DFT results

hybrid DFT (HSE06) gives the neutral Vac_N defect (next to 6 Ta) in Ta2MoN3 in P-6m2, no. 187 (24-site supercell, all Δμ = 0 relative to the elemental phases) (remark: doubtful: it includes the strain energy of another functional's geometry) an E_f of 4.4 eV.
AM05 predicts that Y3Ge2 in P4/mbm has a DOS within ~0.2 eV of E_F of 0.853 states/eV per atom.
hybrid DFT (HSE06) gives Ta3MoW4B4 in Amm2, no. 38 a computed bandgap of 0.0 eV.
DFT (PBEsol) gives Rh2CoAl in Fm-3m a magnetization M of 0.7 μB/atom.